- Hf₅Si₃ in P6₃/mcm, #193: r2SCAN D(E) averaged from about 0.4 eV below to about 0.4 eV above EF 0.448 states/eV per atom
- S₃Se₄TeZn₈ in P3m1, #156, indium dopant on a zinc site (In_Zn) (site 2 of 8), 1 in 24: PET-OMAD-S (machine-learned potential) substitution energy 0.99 eV
- Br₄K₂Sn in C2/m, #12, (100) surface, 6.2 Å film: PBEsol ionisation energy 4.94 eV
- C₂Cr₂N₃Ti₃ in R3̄m, #166, neutral carbon vacancy (V_C), 40-atom cell, from the pure elements: r2SCAN+rVV10 (remark: doubtful: it includes the strain energy of another functional's geometry) E_f 1.28 eV